DFT results

Al-terminated Al3Ti(110) with one Al atom in the surface plane replaced by Ag
functional: rev-vdW-DF2
remark: this method missed its lab check on pure metals
substitution energy (Ag taken from solid Ag, Al returned to solid Al): 0.52 eV
segregation energy (from the like site 5.4 Å deep, negative if this site is favored): -0.44 eV

amorphous SiO2 (4.1 OH per nm²) that has undergone O-H* + MoOF4 → O-MoOF3* + HF, reaction MoOF3* + H2 → MoHF3(OH)*, 1.45 nm² periodic slab model
functional: optB88-vdW//r²SCAN+rVV10
remark: not checked against measurements; one patch of a glass that a learned potential made; the slab has a lower form
activation barrier (from the adsorbed state): 2.43 eV
transition-state energy (relative to the separated reactants): 2.27 eV
reaction energy (from the separated reactants to the adsorbed products): 1.29 eV

amorphous oxide with a metal composition of In:Ga:Zn = 3:1:1, O atom (bonded to 3 In and 1 Ga; 2.82 Å from the defect) at an O vacancy holding one H (charge +1; as H on metal; the missing O was bonded to 2 In and 1 Ga; nearest metals Ga at 1.6 Å, In at 2.2 Å, In at 2.6 Å, In at 3.2 Å and In at 3.6 Å)
functional: r²SCAN
remark: not checked against measurements; a learned potential made the glass; without the cell's charged background, about 0.2 eV higher per unit of positive charge; with the core hole its sign may differ
initial-state O 1s binding-energy shift (relative to its element's mean in the defect-free film): -0.05 eV
initial-state O 1s binding-energy shift (relative to the same atom without the defect): 0.03 eV

Al3 Ru2 (I4/mmm, #139), random vacancies on the Al sublattice, 12.0 defects per 100 lattice sites, i.e. 20% of the Al sublattice
functional: GGA-PBEsol
remark: the lattice partly rebuilt itself on relaxing; a cell changed shape, which a film might not allow; not fully relaxed
shortest distance from Ru to the nearest Ru: 2.27 Å
shortest distance from Ru to the nearest Al: 2.23 Å
shortest distance from Al to the nearest Al: 2.49 Å

Cu (Fm-3m), free-standing 0.72 nm thick (100) film, 4 atomic layers, with 7.8 N atoms/nm² adsorbed in an ordered layer on the top face, 300 K, current along [001]
functional: r²SCAN
remark: not checked against measurements; the adsorbed layer is unstable against desorbing as molecules
ballistic conductance per width (Fermi level shifted by -0.2 eV): 5.80 G₀/nm
ballistic conductance per width (Fermi level shifted by -0.1 eV): 5.31 G₀/nm
ballistic conductance per width (Fermi level shifted by +0.1 eV): 5.13 G₀/nm
ballistic conductance per width (Fermi level shifted by +0.2 eV): 5.08 G₀/nm

Si3N4 on GaN(1-100), mean line of the regular N atoms inside the amorphous Si3N4 in a stack
functional: PBEsol on HSE06 geometries
remark: one small model of the interface
standard deviation over atoms of the initial-state N 1s shift: 0.28 eV

In-substituted wurtzite GaN (16.7% cation-site substitution), (0001) film, 0% biaxial strain, one Ga40In8N48 SQS
functional: r²SCAN+rVV10
remark: not checked against measurements
electromechanical coupling kt²: 2.2 %

ZrCl4 adsorbed on bare amorphous InGaZnO4, coverage 0.86 per nm², intact
functional: r²SCAN+rVV10
remark: not checked against measurements; one small patch, and a learned potential made the glass
adsorption energy (negative if bound): -3.76 eV